First-principles data

substitutional P on Sc sites at the Al₃Sc(111)/TiN(111) interface (N-terminated TiN), most stable solute position, Γ = 1/0.87 atoms/nm², 1:4 interface supercell, twisted by 0°, TiN lattice strained -3.4% and -3.4%
functional: DFT-r2SCAN
remark: an idealized interface, with no sites tried inside the TiN
shortest P-Al distance from the solute: 2.41 Å
shortest P-N distance from the solute: 3.19 Å
q_Bader of the P solute: -2.24 e
Voronoi volume of the P solute: 16.3 Å3